First-principles data

amorphous SiO2 network, one N2 molecule, at one cell's bottleneck, in a ring of 7 Si and 7 O atoms, centred 2.23 Å from the nearest atom of the undisturbed glass, closest contact N to O 2.54 Å
functional: r2SCAN on r2SCAN+rVV10 geometries
remark: not checked against measurements; a learned potential made the glass
activation energy of permeability (peak of the lowest-barrier path across the glass, gas-phase reference): 1.06 eV
diffusion energy barrier ΔE_diff (top of the easiest pathway through the glass, with the lowest-energy site as zero): 1.08 eV